When Tl4Nb2S11 in P-1, No. 2 is calculated with r2SCAN+rVV10, the calculated band gap is 1.31 eV.
We ran HSE06 with spin-orbit coupling on Na3WO4Cl in P4/nmm, No. 129 (r2SCAN-optimized structure) and found that its calculated band gap is 6.26 eV.
When calcite-type vanadium(III) borate is calculated with rev-vdW-DF2, the calculated band gap is 0.00 eV.
We ran G0W0@r2SCAN on Cs4Ge(P2Se6)2 in Pca21, No. 29 (based on the r²SCAN-rVV10 crystal structure) and found that its calculated band gap is 2.72 eV. Experimentally, Cs4Ge(P2Se6)2 (orthorhombic) has a band gap of 2.0 eV.